Computed values

[RPBE//rev-vdW-DF2] the reaction cyclo[CCHCHCHCH]* → cyclo[CCCHCHCH]* + H* on Si/Ti-terminated Ti5Si3(0001) (remark: the program warned about an electronic state): ETS − EIS, with the adsorbed reactant as initial state = 0.37 eV
[RPBE//rev-vdW-DF2] Ni(CH2CHCH2)2(ads) → Ni(CH2CHCH2)(ads) + CH2CHCH2(ads) on NiSi2(111) (Si termination, Si precoverage 15.6 nm⁻²), 1.15 nm² surface supercell: ETS − EIS, with the adsorbed reactant as initial state = 0.06 eV, Ea,app (from the gas-phase reactant) = -0.48 eV, change in transition-state energy from the clean surface, with both energies relative to the gas = 0.96 eV